Calculated properties

TASK predicts that an As vacancy near the interface of Al2O3 on cation-terminated In0.5Ga0.5As(001) (2.0 Å into the In0.5Ga0.5As from interface 1, the upper cation-terminated (001) face of In0.5Ga0.5As against Al2O3, at a site bonded to 2 Ga + 2 In) (remark: one site in one model; shallow levels aren't counted; includes a wider rearrangement of the stack) has a lowest-energy charge state with the Fermi level at the In₀.₅Ga₀.₅As valence band edge of 1 e and a charge state with the lowest formation energy for E_F at the CBM of In₀.₅Ga₀.₅As of -1 e.
r2SCAN meta-GGA predicts that the V_P-H complex near the interface of coherently strained In₀.₅Ga₀.₅As on InP(001) (2.3 Å into the InP from interface 1) (remark: one site in one model; shallow levels aren't counted) has a lowest-energy charge state with the Fermi level at the In₀.₅Ga₀.₅As valence band edge of 2 e and a charge state with the lowest formation energy for E_F at the CBM of In₀.₅Ga₀.₅As of 0.00 e.